First-principles data

compound & symmetry & system & functional & remark & result \\
\hline
Ge3Si11 & R3m & uniaxial [1-100] strain of +1.6% & GGA-PBEsol & - & calculated energy gap 0.3 eV \\
SrZnSi2N4 & I-4 & - & rMGGAC & - & CBM effective mass 0.36 m_e \\
Ni2SeO & Fmmm & - & GGA-PBEsol & - & E_form -0.3 eV/atom \\
Al3GaPSb3 & Amm2 & - & HISS+SOC & - & V/N 27 Å3/atom \\
Hg5S3SeTe & R3m & - & PET-OMat-S (machine-learned potential) & - & Hill shear modulus 13.61 GPa; E_VRH 36.81 GPa; C11 58.57 GPa; C12 33.29 GPa; C13 29.39 GPa; C33 74.52 GPa \\
MgTiIrAl intermetallic & F-43m & ε_biax = +0.8% in the (001) plane & MACE-MPA-0 (machine-learned potential) & - & E_strain 0.820 meV atom⁻¹; half-trace of the in-plane stress tensor (compression negative) 1.087 GPa \\
Hf2TiSnSe8 & C2/m & - & LDA & doubtful: it includes the strain energy of another functional's geometry & E_form -1.0 eV/atom \\
titanium vanadium tin oxide (TiVSn2O8) & Immm & - & PBEsol+SOC & - & net magnetic moment μ 0.1 μ_B/atom \\